GaNb4SiN2 (P-6m2)
functional: HSE06
computed electronic band gap: 0.00 eV